Calculated properties

Ta3Al2C (P4132), cell and coordinates from the r²SCAN meta-GGA by PBEsol + Boltzmann transport with a constant mean free path (remark: the same calculation in r2SCAN missed its lab check) => 1/(e·abs(mean R_H)) at 295 K 0.422 ×10²² cm⁻³, μ_Hall/ℓ (T = 295 K, MFP ℓ in nm) 4.11 cm²/Vs
*CH2CH(CH)O + *O → *CH2CH(C)O + *OH on Mo(321) by harmonic transition-state theory on optB88-vdW//rev-vdW-DF2 (remark: the same calculation in rev-vdW-DF2 missed its lab check on barriers) => log10 of the forward rate constant in s⁻¹ at 200 °C, per site at unit coverages -1.3, log10 of the forward rate constant in s⁻¹ at 300 °C, per site at unit coverages 1.3, log10 of the forward rate constant in s⁻¹ at 400 °C, per site at unit coverages 3.2, log10 of the reverse reaction rate per site in s⁻¹ at unit coverages and 300 °C 1.7
gas-phase ion-pair formation e⁻ + GaMe(NiPr2) → Ga(NiPr2)⁺ + CH3⁻ + e⁻ by ωB97M-V//ωB97X-D3(BJ) (remark: not checked against measurements) => 0 K thermochemical limit for the reaction 8.05 eV
gas-phase fragmentation of CHCl3⁺ to Cl⁺ and neutral CHCl2 by ωB97M-V//ωB97X-D3(BJ) (remark: not checked against measurements; may be wrong, to judge by measurements) => 0 K dissociation energy 5.08 eV
amorphous SiO2 with 4.1 OH per nm², MoCl5 adsorbed on a full inhibitor layer of acetic acid (bound by AcOH + OH* → C2H3O2* + H2O; 3.4 per nm²), less one molecule per cell,, 1.45 nm² cell by HSE06-D3(BJ)//r2SCAN+rVV10 (remark: not checked against measurements; one patch of a glass that a learned potential made; the slab has a lower form) => adsorption energy of the intact molecule, negative when bound -1.10 eV
Nb5Ga4 (P63/mcm), cell and coordinates from the r²SCAN meta-GGA by r2SCAN + spin-orbit coupling + Boltzmann transport with a constant mean free path (remark: the same calculation in r2SCAN missed its lab check; the mean Hall coefficient's sign depends on the scattering that is assumed) => initial slope dρ_H/dB of the ordinary Hall resistivity for B ∥ a at 295 K (negative if electron-like) 5.96 ×10⁻¹⁰ m³/C, ordinary weak-field Hall coefficient at 295 K with the field along the c axis (negative for electron-like carriers) -6.33 ×10⁻¹⁰ m³/C, ordinary R_H at 295 K (low-field limit, directional average, negative if electron-like) 1.87 ×10⁻¹⁰ m³/C
reaction Al(EtCp)Cl* → AlCl* + (EtCp)* on Al/Ir-terminated IrAl(110) by RPBE//rev-vdW-DF2 => reaction barrier measured from the adsorbed reactant 0.22 eV
amorphous In-Ga oxide (In:Ga = 1:5), Ga atom (with a share of the trapped electrons; neighbours O at 1.88, 1.94, 1.95 and 1.99 Å; nearest metal Ga at 2.81 Å; 2.07 Å from the defect) at an O vacancy holding one H (charge -1; as H on metal; the missing O was bonded to 1 In and 3 Ga; nearest metals Ga at 1.5 Å, Ga at 2.1 Å, Ga at 2.1 Å, In at 2.3 Å and In at 3.5 Å) by r2SCAN meta-GGA (remark: such values missed their lab check; a learned potential made the glass; metals trap two of the electrons, and in HSE06 such forms are almost never as stable as charge +1) => ⁷¹Ga quadrupolar coupling constant C_Q -6.2 MHz, η_Q 0.86
O-site vacancy in the amorphous phase of In2O3, per-site values, averaged by HISS (remark: a learned potential made the glass; not checked against measurements; leaves out sites that trap nothing, so probably too deep for the whole film; some of its traps are shallow in r2SCAN, and may ionise in a larger cell) => transition level (+2/0) below E_c -0.29 eV, depth of the ε(+2/0) transition level below the CBM, after any downhill hop at each charge -0.53 eV, +2/0 thermodynamic charge-state transition level below the conduction band minimum, one site for both charges -0.18 eV
a-Ga-Zn-O (cation ratio Ga:Zn = 2:1), Zn atom (neighbours O at 1.90, 1.90 and 1.95 Å; nearest metal Zn at 2.99 Å; 2.35 Å from the defect) at an O vacancy (charge +1; the missing O was bonded to 2 Ga and 1 Zn; nearest metals Ga at 1.8 Å, Zn at 2.4 Å, Ga at 3.0 Å, Ga at 3.1 Å and Ga at 3.2 Å) by HSE06 on r2SCAN geometries (remark: not checked against measurements; a learned potential made the glass; the isotropic part lacks core polarization; this form is never the stable one in HSE06) => ⁶⁷Zn Fermi contact coupling constant 7.1 MHz, ⁶⁷Zn hyperfine principal value (smallest in magnitude) 5.7 MHz, principal value of A(⁶⁷Zn) with the second-largest magnitude 6.4 MHz, principal ⁶⁷Zn hyperfine coupling constant of largest magnitude 9.2 MHz
gaseous PH(OtBu), name: (tert-butoxo)hydridophosphorus by ωB97M-V//ωB97X-D3(BJ) (remark: not checked against measurements) => electron affinity (adiabatic) 0.81 eV
amorphous InGaZnO4 (cooled at 3 K/ps), In atom (bonded to 7 O; to 6 O without the defect; 2.84 Å from the defect) at interstitial H (charge -1; as a hydroxyl; nearest metals Ga at 2.4 Å, Zn at 2.5 Å, Zn at 2.6 Å, In at 2.7 Å and In at 2.8 Å) by LAK on r2SCAN geometries (remark: such values missed their lab check, which had only other elements; a learned potential made the glass; metals trap two of the electrons, and in HSE06 such forms are almost never as stable as charge +1; includes a lasting rearrangement of the glass) => quadrupole coupling constant C_Q of ¹¹⁵In 186 MHz
Al/Sc-terminated Al3Sc(111) with adsorbed ScBr by rev-vdW-DF2 => adsorbate net charge from Bader charge analysis 0.47 e, work function change upon adsorption at one adsorbate per 1.16 nm² -0.40 eV, highest unscaled harmonic adsorbate frequency ω_max 252 1/cm
gas-phase dissociative electron attachment e⁻ + Si(vinyl)2 → Si(vinyl) + C2H3⁻ by ωB97M-V//ωB97X-D3(BJ) (remark: not checked against measurements) => 0 K thermochemical limit for the reaction 2.97 eV
Si30C10O55H30 model of organosilicate glass (SiCOH) with a methyl-to-silicon ratio of 1:3, one CO2 molecule, at one cell's bottleneck, in a ring of 11 Si and 11 O atoms, centred 2.1 Å from the nearest atom of the undisturbed glass, closest contact O to H 2.34 Å, at the transition state by r2SCAN+rVV10 (remark: the glass is a bond-switching model) => net molecular charge (Bader) -0.03 e, largest bond distance within the molecule 1.170 Å, greatest distance moved by any atom of the glass 0.58 Å, deformation energy of the glass 0.31 eV
near-interfacial V_O defect containing 2 added H atoms, a-HfO2 on a-In3GaZn2O8, at a depth of 0.5 Å in amorphous In3GaZn2O8 from interface 1 by r2SCAN meta-GGA (remark: one site in one model; shallow levels aren't counted; the passivant doesn't stay bonded at the defect; a nearby site is lower; a lower state of another sort isn't counted; includes a wider rearrangement of the stack) => stable charge state at the a-In3GaZn2O8 VBM 4 e, equilibrium charge state at E_F = E_C in a-In3GaZn2O8 2 e
amorphous In-Ga-Zn oxide (In:Ga:Zn = 10:1:1), H atom (of a hydroxyl; nearest O at 0.983 and 1.96 Å; its O has In at 2.11 Å (which has 6 O), In at 2.14 Å (6 O)) at interstitial H (charge -1; as a hydroxyl; nearest metals In at 2.6 Å, Ga at 2.7 Å, In at 2.7 Å, In at 3.1 Å and Zn at 3.2 Å) by r2SCAN meta-GGA (remark: such values missed their lab check, which had only other elements; a learned potential made the glass; metals trap two of the electrons, and in HSE06 such forms are almost never as stable as charge +1; includes a lasting rearrangement of the glass) => C_Q (e²qQ/h) of ²H 0.242 MHz, η_Q 0.07
TiAl (P4/mmm), unsupported 3.05-nm-thick nanosheet with (001) faces, made, slab of 15 atomic layers with two Al-terminated surfaces, Miller indices based on the 4-atom cell by r2SCAN meta-GGA (remark: not checked against measurements) => formation energy per atom relative to the bulk compound at 0 K (chemical potential of excess atoms taken from aluminum metal) 0.089 eV per atom, excess energy per unit nominal surface area at 0 K with metallic aluminum as the reference for surplus atoms 1.36 J m⁻²
HfZrO4 (Cmmm), B on O's site, on the 4j site with 2 Hf + 1 Zr neighbours at a mean 2.10 Å by r2SCAN with HSE06 band edges (remark: a further charge may be stable) => most positive stable charge 5 e, lower limit of the stable charge states -3 e
diamond cubic Si, germanium in an interstitial position (Ge_i), total magnetic moment 1 μB for q = +1 and 0 μB for q = 0, metastable configuration at q = 0 by HSE06 hybrid DFT (remark: one charge is never the lowest (negative U); from an extrapolated curve; such barriers missed their lab check, and real ones can be far lower) => E_b,n (classical, CC diagram, q = +1 before capture) 0.02 eV, Marcus barrier for electron capture in charge state +1 0.00 eV, classical barrier for hole capture at charge state 0 (configuration-coordinate diagram) 0.19 eV, Marcus barrier for valence-band hole capture by the 0 charge state 0.31 eV
an extra Ru atom in amorphous SiBCN with 8% H, mean over cells' lowest sites by DD-PBE0 on r2SCAN geometries (remark: not checked against measurements; the glass is a bond-switching model; the guest binds to a flaw of the glass in some cells) => acceptor level (0/-1) above E_v 3.07 eV
bare α-Al2O3(0001), surface Al atom (bonded to 3 O, and to C of the adsorbate; 0.4 Å above the adsorbate-free surface's top heavy atom) beside intact adsorbed pyrrole, coverage 0.73 per nm² by PBEsol ΔSCF on r2SCAN+rVV10 geometries => Al 2p3/2 relative binding energy (substrate line set to zero) -0.24 eV
aqueous cleavage of the Ga-O bond of Ga(OH)2(H2O)-OIn(OH)2(H2O) (a cluster model of an oxide of In, Ga, Zn or Sn, such as IGZO or ITO) by H2O2 (keeping its O-O bond), pathway with the entering group first bound to the metal, at 1 M etchant with 3 more explicit waters by PBE0-D3(BJ)/SMD//B3LYP-D4 (remark: this method missed its lab check; includes the metal's uptake of water; the metal may hold too few waters; forms with a further bridge, which can be much lower, were left out) => Gibbs free energy of the reactant complex relative to the separated reactants at 25 °C -35.1 kJ/mol, first transition-state free energy with respect to infinitely separated reactants (gallium–oxygen bond formation and hydrogen transfer, 25 °C) -8.3 kJ/mol, Gibbs free energy change from the separated reactants to the bond-intact intermediate bearing a new non-water ligand on the metal center at 25 °C -27.8 kJ/mol, Gibbs free energy change ΔG on going from the separated reactants to the second TS (Ga–O scission) at 25 °C 9.7 kJ/mol, product-complex free energy at 25 °C, referenced to the free reactants -19.8 kJ/mol
B in place of one Ni atom 3.8 Å below the Ni-terminated δ-Ni2Si(100) surface, axes b < a < c, B relaxes off the site by BEEF-vdW on rescaled rev-vdW-DF2 geometries (remark: the same calculation in rev-vdW-DF2 missed its lab check on pure metals; the clean slab may be magnetic) => formation energy of substitutional B on the Ni site relative to BH3(g) − 3/2 H2(g) and ferromagnetic Ni(s) 0.56 eV